Simulation summary

When AcZnSnH in P3m1 is calculated with r2SCAN, the energy above the ground-state hull is 0.0 meV per atom, the E_coh per atom is 3.34 eV/atom, the mass density is 7.95 g/cm³ and the formation energy per atom including spin-orbit coupling is -0.694 eV/atom.

When thallium(I) orthovanadate (Tl3VO4) in Imm2, No. 44 is calculated with r2SCAN, the mean Bader charge on thallium atoms is 0.75 e, the mean Bader charge on vanadium atoms is 2.22 e and the mean Bader charge on oxygen atoms is -1.12 e.

We ran r2SCAN on PrRu4As12 in Im-3 and found that its Pr 5d PDOS at E_F (states/eV/Pr atom) is 0.12, its Ru 4d PDOS at E_F (states/eV/Ru atom) is 0.40, its As 4s PDOS at E_F (states/eV/As atom) is 0.011 and its As 4p PDOS at E_F (states/eV/As atom) is 0.37.

When HgC4N3H5Cl2 in P21/m is calculated with GW (G0W0@r2SCAN), the theoretical smallest direct gap is 4.72 eV, the Z factor at the valence band edge is 0.78, the QP weight at the CBM is 0.81, the theoretical E_gap with SO coupling is 4.66 eV and the theoretical smallest same-k valence-to-conduction gap with SOC is 4.69 eV.